Simulation summary

* cubic NbIr3(100)/trigonal zirconium diselenide (0001) interface: r2SCAN+rVV10 with HSE06 band edges (remark: this method failed a lab check: a barrier's change between two metals on one substrate) n-type Schottky barrier 0.149 eV, p-type Schottky barrier 0.696 eV
* hexagonal zirconium(0001)/hexagonal lithium arsenide (10-10) interface, coincidence cell 3: r2SCAN+rVV10 with HSE06 band edges (remark: this method failed a lab check: a barrier's change between two metals on one substrate) n-type Schottky barrier -0.312 eV, p-type Schottky barrier 1.39 eV
* cubic sodium(110)/tetragonal copper indium telluride (110) interface: r2SCAN+rVV10 with HSE06 band edges (remark: this method failed a lab check: a barrier's change between two metals on one substrate) n-type Schottky barrier -0.0637 eV, p-type Schottky barrier 0.895 eV
* orthorhombic Ti6Ge5(110)/orthorhombic Na2PtO2(011) interface: r2SCAN+rVV10 with HSE06 band edges (remark: this method failed a lab check: a barrier's change between two metals on one substrate) n-type Schottky barrier 1.18 eV, p-type Schottky barrier 2.01 eV
* I4/mmm MoSi2(001) on P63mc GaN(10-10): r2SCAN+rVV10 with HSE06 band edges (remark: this method failed a lab check: a barrier's change between two metals on one substrate) n-type Schottky barrier 0.864 eV, p-type Schottky barrier 2.34 eV
* cubic neodymium monotelluride (100)/cubic calcium oxide (100) interface: r2SCAN+rVV10 with HSE06 band edges (remark: this method failed a lab check: a barrier's change between two metals on one substrate; 4f levels left out) n-type Schottky barrier 1.33 eV, p-type Schottky barrier 3.98 eV
* tetragonal tin(101)/trigonal lanthanum oxide (01-11) interface, coincidence cell 2: r2SCAN+rVV10 with HSE06 band edges (remark: this method failed a lab check: a barrier's change between two metals on one substrate) n-type Schottky barrier 1.80 eV, p-type Schottky barrier 3.47 eV
* cubic cobalt(100)/rhombohedral SrZrN2(10-14) interface: r2SCAN+rVV10 with HSE06 band edges (remark: this method failed a lab check: a barrier's change between two metals on one substrate) n-type Schottky barrier -0.0830 eV, p-type Schottky barrier 1.23 eV
* film of dimolybdenum carbide on silicon(100): r2SCAN with HSE06 band edges (remark: this method failed a lab check: a barrier's change between two nitrides or other such compounds on Si or Ge) n-type Schottky barrier 0.420 eV, p-type Schottky barrier 0.699 eV
* film of lead on boron arsenide (001): r2SCAN with HSE06 band edges (remark: this method failed a lab check: a barrier's change between two contacts on one III–V crystal; this method failed a lab check: a barrier's change between two nitrides or other such compounds on Si or Ge) n-type Schottky barrier 1.42 eV, p-type Schottky barrier 0.336 eV
* hexagonal vanadium aluminum carbide (0001)/orthorhombic dicalcium silicate (010) interface: r2SCAN+rVV10 with HSE06 band edges (remark: this method failed a lab check: a barrier's change between two metals on one substrate) n-type Schottky barrier 0.873 eV, p-type Schottky barrier 5.06 eV
* hexagonal magnesium(0001)/rhombohedral sodium yttrium sulfide (0001) interface, coincidence cell 4: r2SCAN+rVV10 with HSE06 band edges (remark: this method failed a lab check: a barrier's change between two metals on one substrate) n-type Schottky barrier 1.02 eV, p-type Schottky barrier 2.16 eV